DFT results

amorphous ZrO2 film between (111)-oriented platinum electrodes, Pt atom (bonded to 9 Pt at 2.73 to 2.83 Å; in the electrode's outer plane) in a stack by PBEsol ΔSCF on r2SCAN geometries (remark: atoms' shifts narrowly missed their lab check; one small model of the interface) -> ΔBE (Pt 4f, vs. electrode-interior mean) -0.21 eV, initial-state shift ΔEB of the Pt 4f level relative to its mean in the interior of the electrode -0.38 eV, final-state component of the Pt 4f CLS (vs. mean line in the electrode interior) 0.17 eV